Calculated properties

When Fe3Pd5 (space group Cmmm) is calculated with DFT (r2SCAN), the net magnetic moment μ is 1.45 Bohr magnetons per atom.

We ran DFT (r2SCAN) on MgSc2TiN4 (space group P4/mmm) (remark: the magnetic order is undecided) and found that its net magnetic moment μ is 0.01 Bohr magnetons per atom.

We ran DFT (r2SCAN) on ScTi7O12 (space group Pca21) and found that its net magnetic moment μ is 0.25 Bohr magnetons per atom.

When Tc3CO (space group P-3m1) is calculated with DFT (r2SCAN), the net magnetic moment μ is 0.00 Bohr magnetons per atom.

We ran DFT (r2SCAN) on Gd2Cu2O5 (space group Pbam) and found that its net magnetic moment μ is 0.00 Bohr magnetons per atom.

We ran DFT (r2SCAN) on NdLuF6 (space group Pmc21) (remark: 4f moments left out) and found that its net magnetic moment μ is 0.00 Bohr magnetons per atom.

We ran DFT (r2SCAN) on cesium auride (space group Fm-3m) and found that its net magnetic moment μ is 0.00 Bohr magnetons per atom.

When lithium orthotantalate (space group C2/m) is calculated with DFT (PBEsol), the net magnetic moment μ is 0.00 Bohr magnetons per atom.

When ScNbB4 (space group P6/mmm) is calculated with DFT (r2SCAN), the net magnetic moment μ is 0.00 Bohr magnetons per atom.

We ran r2SCAN+rVV10 on thallium monotelluride (space group R3m) and found that its net magnetic moment μ is 0.00 Bohr magnetons per atom.

We ran DFT (PBEsol) on Ca2Ta2O6F (space group Fd-3m) and found that its net magnetic moment μ is 0.00 Bohr magnetons per atom.

We ran DFT (r2SCAN) on Nb5B4N2 (space group Immm) and found that its net magnetic moment μ is 0.00 Bohr magnetons per atom.

We ran hybrid DFT (HSE06) on sodium selenate (space group Cmcm) and found that its net magnetic moment μ is 0.00 Bohr magnetons per atom.

When gallium phosphide is calculated with r2SCANh, the net magnetic moment μ is 0.00 Bohr magnetons per atom.

We ran DFT (r2SCAN) on K6Cd3V4S16 (space group I-43d) and found that its net magnetic moment μ is 0.00 Bohr magnetons per atom.

When Y3N2S (space group P-3m1) is calculated with DFT (PBEsol), the net magnetic moment μ is 0.00 Bohr magnetons per atom.